According to r2SCAN, orthorhombic VNbO₅ (space group No. 40) (remark: doubtful: the cells may differ in a second way, such as a distortion that only some of them made, so their differences needn't come from the stated change) has a theoretical band gap of 2.5 eV. At the r2SCAN level, trigonal ordered AlP₀.₅Sb₀.₅ (space group No. 156) (biaxial ε_∥ = +1%, (0001) plane) shows a lattice constant a of 4.142 Å, a lattice constant c of 6.761 Å, a density of 3.416 g/cm³, a mean distance to the nearest neighbour of 2.464 Å, a shortest distance from Sb to its first shell of neighbours of 2.606 Å and a longest distance from Sb to its first shell of neighbours of 2.672 Å. According to PBEsol, tetragonal Li₂NaRbS₂ (space group No. 99) has a bulk modulus of 25 GPa. According to PBEsol, Cs3RbPd2Te3Se (space group P1) (remark: doubtful) has a static dielectric constant of 11. At the PET-MAD-S 1.6 (machine-learned potential) level, tetragonal Pb₄SSe₂Te (space group No. 123) shows a shear modulus (Hill average) of 20.49 GPa, a Young's modulus (Hill average) of 53.43 GPa, an elastic constant C11 of 73.43 GPa, an elastic constant C12 of 49.01 GPa, an elastic constant C13 of 12.69 GPa and an elastic constant C33 of 113.6 GPa. According to PET-MAD-S 1.6+D3(BJ) (machine-learned potential), SnC2N4 (space group Pn-3m) has a lowest optical phonon at the zone centre (negative if imaginary) of -168.2 cm⁻¹. According to HSE06, tetragonal ScNaO₂ (space group No. 122) has a lowest optical phonon at the zone centre (negative if imaginary) of 174.7 cm⁻¹. At the PBEsol level, orthorhombic PbSi₉ (space group No. 44) (remark: without LO-TO splitting) shows a highest zone-center phonon of 497 cm⁻¹. At the PBEsol level, rhombohedral CuSiAsS (space group No. 160) shows a lowest optical phonon at the zone centre (negative if imaginary) of 71.40 cm⁻¹. According to PBEsol on HSE06 bands+SOC, orthorhombic AlIn₂ScN₄ (space group No. 65) has an electron mobility at 300 K (mean over directions) of 638.6 cm²/(V s). At the r2SCAN level, MnV2O4 (space group Fd-3m) (on the lattice of ZnV2O4) (remark: doubtful: the run may have ended in a false, metastable or unconverged electronic or spin state; without LO-TO splitting) shows a highest zone-center phonon of 685 cm⁻¹. At the HSE06 level, tetragonal Sn₂MgBeP₄ (space group No. 121) (with the lattice vectors of BeMgSn₂As₄) shows a theoretical smallest direct gap of 1.180 eV.